HSE predicts that a (100)-oriented slab of MoTaV (about 8 Å thick (on the ordered crystal's own axes), with Ti for the outermost V) has a N(E) within ~0.2 eV of EF of 0.654 states/eV per atom.

vdW-DF3-opt2 gives AlB2 (aluminum diboride) (P6/mmm, #191) a N(E) within ~0.2 eV of EF of 0.127 states/eV per atom.

GGA-PBEsol predicts that the (100) surface of WCo2Ni (I-4m2) (3.5 Å film) has a N(E) within ~0.2 eV of EF of 1.290 states/eV per atom and an electron spin polarization in an energy window around EF of -25.64 %.

r²SCAN predicts that a (100)-oriented surface of AlGa2LaPt (Imm2, #44) (4.3 Å film) has a N(E) within ~0.2 eV of EF of 0.849 states/eV per atom.

r²SCAN gives a (100)-oriented surface of FeRh3Sc4 (I4/mmm, #139) (4.5 Å film) a N(E) within ~0.2 eV of EF of 0.836 states/eV per atom, an electron spin polarization in an energy window around EF of -16.64 % and a highest spin magnetic moment among all atomic sites of 2.837 μ_B.

r²SCAN gives the (101) surface of Ta3W4 (I4/mmm) (9.5 Å film) a N(E) within ~0.2 eV of EF of 0.884 states/eV per atom.

GGA-PBEsol predicts that a (100)-oriented surface of SZr3 (I-4, #82) (10.7 Å film) has a N(E) within ~0.2 eV of EF of 1.045 states/eV per atom.

r²SCAN+SOC gives Au3Sr (R-3m, #166) a N(E) within ~0.2 eV of EF of 0.306 states/eV per atom and a mean Fermi velocity ⟨vF⟩ of 8.022 10⁵ m/s.

r²SCAN predicts that a (110)-oriented surface of AuMgPdY (F-43m, #216) (11.9 Å film) has a N(E) within ~0.2 eV of EF of 0.608 states/eV per atom.

HSE gives a (100)-oriented surface of Hf4Rh3Ru (I4/mmm, #139) (11.3 Å film) a N(E) within ~0.2 eV of EF of 0.442 states/eV per atom.

MS1 predicts that a (010)-oriented surface of Au2Sn2Sr (P21/m, #11) (9.2 Å film) has a N(E) within ~0.2 eV of EF of 0.488 states/eV per atom.

GGA-PBEsol gives a (10-10)-oriented surface of BaCa6 (R-3, #148) (9.5 Å film) a N(E) within ~0.2 eV of EF of 1.629 states/eV per atom.